DFT-r2SCAN gives AgAu5 (P4/mmm) an absorption of a small sphere in water (400 to 700 nm) of 34 μm²/μm³ and an absorption of a small sphere in water (700 to 1350 nm) of 0.63 μm²/μm³. DFT-r2SCAN gives CeIr2B2C (I4/mmm) a nearest neighbours (B–C) of 1.52 Å, a nearest neighbours (Ir–B) of 2.20 Å and a nearest neighbours (Ce–C) of 2.72 Å. DFT-r2SCAN predicts that monoclinic Li₄GeSiO₆ (C2) has a field gradient Vzz (Ge) of 1.52 ×10²¹ V/m², a field gradient's asymmetry (Ge) of 0.18, a quadrupole coupling size (Ge) of 7.18 MHz, a highest NQR line (Ge) of 1.19 MHz, a field gradient Vzz (Si) of -0.38 ×10²¹ V/m² and a field gradient's asymmetry (Si) of 0.73. DFT-r2SCAN predicts that trigonal In₇Sn₂ (P-31m) has a formation energy of 0.05 eV/atom. DFT-r2SCAN gives tetragonal Y₂IrGa₈ (P4/mmm) a volume of 18.5 Å³/atom. DFT-HSE06 gives orthorhombic Sr₂ErCu₂GaO₇ (Ima2) (remark: 4f levels left out) a theoretical band gap of 2.82 eV. DFT-r2SCAN predicts that hexagonal Hf₃Zr₃FeSn₂ (P-62m) has a states at the Fermi level per eV per atom of its element (Hf 5d) of 0.95, a states at the Fermi level per eV per atom of its element (Zr 4d) of 0.85, a states at the Fermi level per eV per atom of its element (Fe 3d) of 0.84, a states at the Fermi level per eV per atom of its element (Sn 5s) of 0.012 and a states at the Fermi level per eV per atom of its element (Sn 5p) of 0.18. r2SCAN+rVV10 predicts that rhombohedral BiNi₂Te₃ (R-3m) has an interband ε2 (3 eV) of 9.0 and an interband ε2 (5 eV) of 7.7.